{"compound": "Sc2TiZn6", "space_group": "P6/mmm", "method": "DFT (PBEsol)", "remark": "without LO-TO splitting", "top optical phonon [cm⁻¹]": 251}
{"compound": "orthorhombic Cd2O3Sr", "space_group": "Immm", "system": "cell parameters taken from SrZn2O3", "method": "DFT (r2SCAN)", "remark": "without LO-TO splitting", "top optical phonon [cm⁻¹]": 793}
{"compound": "monoclinic N2O2S2Se", "space_group": "C2/c", "system": "at 2 GPa", "method": "PET-OMat-S+D3(BJ) (machine-learned potential)", "remark": "without LO-TO splitting", "top optical phonon [cm⁻¹]": 1114}
{"compound": "TlAgSe", "space_group": "P4/nmm", "method": "SG4", "remark": "without LO-TO splitting", "top optical phonon [cm⁻¹]": 146}
{"compound": "K2S", "space_group": "Pnma", "method": "DFT (PBEsol)", "remark": "without LO-TO splitting", "top optical phonon [cm⁻¹]": 206}
{"compound": "orthorhombic N2NbZr", "space_group": "Pmma", "method": "DFT (PBEsol)", "remark": "without LO-TO splitting", "top optical phonon [cm⁻¹]": 666}
{"compound": "tetragonal AuCs5O2Te", "space_group": "P4/mmm", "method": "optB88-vdW", "remark": "without LO-TO splitting", "top optical phonon [cm⁻¹]": 540}
{"compound": "monoclinic ordered Cd0.75Zn0.25Se0.75Te0.25", "space_group": "Cm", "method": "hybrid DFT (HSE06)", "remark": "without LO-TO splitting", "top optical phonon [cm⁻¹]": 191}
{"compound": "Ga3AlPSb3", "space_group": "Cm", "method": "DFT (r2SCAN)", "remark": "without LO-TO splitting", "top optical phonon [cm⁻¹]": 388}
{"compound": "monoclinic As3GaIn6Sb4", "space_group": "Cm", "system": "at 2 GPa", "method": "DFT (PBEsol)", "remark": "without LO-TO splitting", "top optical phonon [cm⁻¹]": 242}
{"compound": "trigonal CV2", "space_group": "P-3m1", "method": "DFT-LDA", "remark": "without LO-TO splitting", "top optical phonon [cm⁻¹]": 712}
{"compound": "trigonal CF2Sc2", "space_group": "P-3m1", "method": "rVV10", "remark": "without LO-TO splitting", "top optical phonon [cm⁻¹]": 634}
{"compound": "tetragonal AlTa2", "space_group": "I4/mmm", "method": "DFT (r2SCAN)", "remark": "without LO-TO splitting", "top optical phonon [cm⁻¹]": 308}
{"compound": "monoclinic NbSi4Ti2Zr", "space_group": "Pm", "method": "DFT (PBEsol)", "remark": "without LO-TO splitting", "top optical phonon [cm⁻¹]": 449}
{"compound": "rhombohedral ordered Mg0.4Zn0.6Se0.8Te0.2", "space_group": "R3m", "system": "-1.2% uniaxial deformation along [1-100]", "method": "DFT (PBEsol)", "remark": "without LO-TO splitting", "top optical phonon [cm⁻¹]": 336}
{"compound": "D1a Ni4W", "system": "-1% uniaxial deformation along [100]", "method": "DFT (PBEsol)", "remark": "without LO-TO splitting", "top optical phonon [cm⁻¹]": 274}
{"compound": "trigonal Hg2MgS6Zn3", "space_group": "P3m1", "method": "MACE-MPA-0+D3(BJ) (machine-learned potential)", "remark": "without LO-TO splitting", "top optical phonon [cm⁻¹]": 359}
{"compound": "tetragonal In2Mg6Sr", "space_group": "P4/mmm", "method": "DFT (PBEsol)", "remark": "without LO-TO splitting", "top optical phonon [cm⁻¹]": 242}
{"compound": "tetragonal BaN2Si", "space_group": "I-42d", "method": "SOGGA", "remark": "without LO-TO splitting", "top optical phonon [cm⁻¹]": 972}
{"compound": "monoclinic Ag2SSe3SiZn", "space_group": "Cm", "method": "hybrid DFT (HSE06)", "remark": "without LO-TO splitting", "top optical phonon [cm⁻¹]": 476}
{"compound": "AlB2-type B2V", "system": "[0001]–[1-100] shear strain: +1.5%", "method": "DFT-LDA", "remark": "without LO-TO splitting", "top optical phonon [cm⁻¹]": 956}
{"compound": "monoclinic ordered K0.5Rb0.5AlTe2", "space_group": "P2/m", "method": "DFT-LDA", "remark": "without LO-TO splitting", "top optical phonon [cm⁻¹]": 369}
{"compound": "orthorhombic AsIrS", "space_group": "Pca21", "method": "PET-OMAD-S (machine-learned potential)", "remark": "without LO-TO splitting", "top optical phonon [cm⁻¹]": 382}
{"compound": "tetragonal CaMnSn", "space_group": "P4/nmm", "method": "MACE-MPA-0 (machine-learned potential)", "remark": "not the ground state; without LO-TO splitting", "top optical phonon [cm⁻¹]": 160}
{"compound": "tetragonal ordered In0.5Al0.5P0.25As0.75", "space_group": "P-4m2", "system": "under biaxial strain of +2% in the (110) plane, other dimensions fixed", "method": "PBEsol+D4", "remark": "without LO-TO splitting", "top optical phonon [cm⁻¹]": 360}
{"compound": "cubic Ge4PdPt3Zr4", "space_group": "P-43m", "method": "DFT (r2SCAN)", "remark": "without LO-TO splitting", "top optical phonon [cm⁻¹]": 241}
{"compound": "BeHgGeS4", "space_group": "I-4", "method": "DFT (r2SCAN)", "remark": "without LO-TO splitting", "top optical phonon [cm⁻¹]": 533}
{"compound": "orthorhombic CoPS", "space_group": "Pmn21", "system": "+1% uniaxial deformation along [100]", "method": "hybrid DFT (HSE06)", "remark": "without LO-TO splitting", "top optical phonon [cm⁻¹]": 503}
{"compound": "tetragonal ordered FeSn0.5Ge0.5", "space_group": "P4/mmm", "method": "DFT-LDA", "remark": "without LO-TO splitting", "top optical phonon [cm⁻¹]": 300}
{"compound": "monoclinic Ba2O8Sn3", "space_group": "C2/m", "system": "-0.75% biaxial strain parallel to (001)", "method": "hybrid DFT (HSE06)", "remark": "without LO-TO splitting", "top optical phonon [cm⁻¹]": 631}
{"compound": "tetragonal Br4I2K2Te", "space_group": "I4/m", "system": "-1.5% biaxial strain parallel to (001)", "method": "DFT (PBEsol)", "remark": "without LO-TO splitting", "top optical phonon [cm⁻¹]": 183}
{"compound": "Sc6YN7", "space_group": "I4/mmm", "method": "DFT (PBEsol)", "remark": "without LO-TO splitting", "top optical phonon [cm⁻¹]": 624}